Computed values

Crystal, Symmetry, Case, Method, Remark, Result
TiW4CN4, No. 38, "neutral V(C), supercell size: 50 atoms, reference: pure elements", r2SCAN+SOC, doubtful: it includes the strain energy of another functional's geometry, energy of formation 2.6 eV
Ag2BrI, P63mc, "sheet, 2 layers", LDA, doubtful, electron affinity χ 5.2 eV
RhSbS3, No. 11, "ultrathin sheet, 3 ML", mTASK, -, IP 4.8 eV
Pb4SSe3, No. 65, "Te(Se) (site 1 of 2), sublattice concentration 1/12", optB88-vdW, -, calculated largest spacing between adjacent energy levels near the Fermi level 0.288 eV; calculated energy gap between occupied and unoccupied states 0.288 eV
Sr2PbO4-type Cd2SnO4, -, "Y(Cd), sublattice concentration 1/8", r²SCAN, -, "a 5.618 Å; lattice parameter b 9.982 Å; c lattice constant 3.226 Å; ⟨d_NN⟩ (dopant site, 6-fold coordination) 2.310 Å; volume change per atom 1.894 %"
HfNbAu, No. 129, -, r²SCAN, -, volume 19 Å³ per atom
La2Pt3Zn4In, No. 115, "neutral Pt(Zn) (site 2 of 3), 30-atom simulation cell", HSE, -, average DOS within approximately ±0.4 eV of the Fermi level 0.433 states/eV per atom
La2Y4Sn3O2, I4/mmm, "(101) surface, 13.7 Å film", HSE, -, calculated VBM–CBM gap 0.0 eV